Calculated properties

When Zr$_{2}$SiGeO$_{8}$ in I-4m2 (biaxially strained by +2% in the (110) plane, cell otherwise fixed) is calculated with DFT (r2SCAN) (remark: without LO-TO splitting), the highest-frequency Γ mode without LO–TO splitting is 920 cm^-1. We ran hybrid DFT (HSE06) on GaAuS$_{2}$ in I-42d (remark: without LO-TO splitting) and found that its highest-frequency Γ mode without LO–TO splitting is 359 cm^-1.